{"formula": "CuScY", "sg": "I4mm, #107", "xc": "GGA-PBEsol", "elastic Debye temperature [K]": 291.6}
{"formula": "ScHf2Fe9", "sg": "R-3m", "xc": "GGA-PBEsol", "remark": "doubtful: it relaxed to a cell whose proportions differ from the given one's by over 8%", "density of states within about 0.4 eV of the Fermi level [states/eV per atom]": 1.042, "spin polarisation near the Fermi level [%]": -6.09, "largest spin moment on one atom [μB]": 1.834}
{"formula": "SrScPd2Al", "sg": "I-4m2", "case": "(100) surface, 8.5 Å film", "xc": "r²SCAN+D3(BJ)-ATM", "work function [eV]": 3.3}
{"formula": "Ti3GaN", "sg": "P4/mbm", "xc": "PET-OMat-S (machine-learned potential)", "lowest optical phonon at the zone centre (negative if imaginary) [cm⁻¹]": 62.04}